First-principles data

Q: What does transition-state theory on r2SCAN+rVV10 give for the etch step (*O)3SiH + HF(g) + H2O(g) → (*O)3SiF + H2(g) + H2O(g) (HF replacing H, with H2O as the proton's relay) on α-cristobalite SiO2(101) with 4.9 Si-H per nm² (1.63 nm² cell) (remark: this method missed its lab check on barriers)?
A: The log10 of the elementary-step rate constant in s⁻¹ from the adsorbed state at T = 25 °C is -7.4, the log10 of the elementary-step rate constant in s⁻¹ from the adsorbed state at T = 250 °C is 0.4 and the log10 of the elementary-step rate constant in s⁻¹ from the adsorbed state at T = 600 °C is 4.5.

Task: estimate the HSE06 (relaxed in HSE06) result for interstitial O2 in low-density a-InGaZnO4 (5.53 g/cm³) (at a site beside a void where it rests at charge 0 as a triplet O2 molecule, with O bonded to no metal, and O bonded to no metal) (remark: a learned potential made the glass; not checked against measurements, and a related check on crystals missed; one site in one model; includes a lasting rearrangement of the glass).
Answer: U_eff 0.74 eV

Task: estimate the PBEsol ΔSCF on r2SCAN+rVV10 geometries result for a surface N atom (bonded to H and 2 Hf, and to Mo of the adsorbate; level with the adsorbate-free surface's top heavy atom) beside the adsorbed product of the step N-H* + MoO2Cl2 → N-MoO2Cl* + HCl on aminated (001)-oriented monoclinic HfO2 with surface densities of 3.8 nm⁻² for bridging NH2 and 3.8 nm⁻² for bridging OH (coverage 0.95 per nm²) (remark: its lab check passed, but had no case like this; the surface is metastable, as it has a lower form; the product may have lower forms).
Answer: BE(N 1s) relative to E_vac of the surface prior to adsorption (single-line experimental calibration) 401.23 eV

Task: estimate the transition-state theory on rev-vdW-DF2//r2SCAN+rVV10 result for the reaction benzotriazole → C6H5N3* (with its ring open) on clean Ru(0001) (1.01 nm² cell, gas at 10 Pa) (remark: this method missed its lab check on sticking probabilities).
Answer: log10 of the net rate per site in s⁻¹ at 150 °C, ignoring competing reactions 4.4, log10 of the net rate per site in s⁻¹ at 250 °C, ignoring competing reactions 4.3, log10 of the net rate per site in s⁻¹ at 350 °C, ignoring competing reactions 4.3 and log10 of the net rate per site in s⁻¹ at 450 °C, ignoring competing reactions 4.3

Q: What does ωB97M-V//r2SCAN+rVV10 give for acetic acid adsorbed on Si(100)-(2×1), with one F on each dimer atom (coverage 0.85 per nm², reacted: 1 of its O on 1 Si, 1 of its C on 1 Si, inserted into a surface bond, and in the surface 1 Si-Si bond opened) (remark: not checked against measurements; other products may be lower)?
A: The energy of reactive adsorption from the gas phase, negative for exothermic adsorption is -1.61 eV.